Hg2MgZn3S6 [Cm] ([001]–[010] shear strain: +6.75%) was studied in DFT (PBEsol), where its lowest zone-center optical phonon frequency (negative if imaginary) equals 20.84 cm-1.

Within PET-MAD-S 1.6 (machine-learned potential), half-Heusler ZrPdSn (ε_biax = -1% in the (111) plane) is found to have a lowest zone-center optical phonon frequency (negative if imaginary) of 175.9 cm-1.